Calculated properties

crystal & symmetry & method & net magnetic moment [μB/atom] \\
\hline
YAl3S6 & P2_1/c & r2SCAN+rVV10 & 0.00 \\